Computed values

SCAN gives Pb₃F₅I (Cmc2₁) (+2.4% shear strain between [010] and [100]) a computed E_g^dir of 3.717 eV.
DFT-PBEsol predicts that HgZnSSe (R3m) has a computed E_g^dir of 0.231 eV.
DFT-PBEsol gives CoF2 (P42/mnm) (on the lattice of MnF2) a computed E_g^dir of 0.422 eV.
hybrid DFT (HSE06) gives InGaO3 (R3c) a computed E_g^dir of 3.461 eV. As measured, InGaO3 (β-Ga2O3 type, C2/m) has a band gap of 3.3 eV (approximate).